Calculations on the HfNbC2(11-20) surface [P-6m2] (6.4 Å film) with DFT-PBE yield a WF of 3.71 eV.

With SevenNet-l3i5+D3(BJ) (machine-learned potential), we obtain for MgSn2PbO4 [I4mm] (remark: doubtful: the cell and its end members may not have kept one structure) an energy relative to the composition-weighted average of Sn3PbO4 and Mg3PbO4 in their I4mm forms of 13.45 meV atom⁻¹.

With DFT-PBEsol, we obtain for ordered In0.5Ga0.5Te [R-3m] a lattice parameter a of 4.239 Å and a unit-cell parameter c of 20.54 Å.

Calculations on a neutral Se vacancy (next to 2 Nb and 1 W) in a sheet of NbWS2Se2 (36-atom cell, from the pure elements) with DFT-PBEsol yield an E_form of 2.48 eV.

Calculations on boron at the nitrogen position (next to 3 Mo and 3 W) in TaWMo2N4 [P3m1] (25% B) with DFT-PBEsol yield a lattice parameter a of 2.883 Å, a unit-cell parameter c of 11.53 Å, an average nearest-neighbor distance at the 6-coordinate dopant site of 2.220 Å and a per-atom volume change ΔV/V0 of 2.994 %.

With DFT-PBE, we obtain for a neutral vacancy on the nitrogen sublattice (next to 3 Al and 1 In) in ordered In0.5Al0.5N [R3m] (28-atom cell, from the pure elements) an E_form of 3.40 eV.

Calculations on ordered Ge0.5Si0.5O2 [Pmn2_1] with DFT-PBEsol yield a harmonic mean of the directional hole effective masses of 1.263 mₑ and a Γ-point frequency of the computational cell's topmost phonon branch of 894.2 cm⁻¹.

With DFT-PBE, we obtain for Zn2Mn3O8 [P6_3mc] a maximum local spin moment of 2.765 μ_B.